First-principles data

With BLYP, we obtain for Mo3HfN4 (P2/m, #10) a formation energy of -0.79 eV atom⁻¹.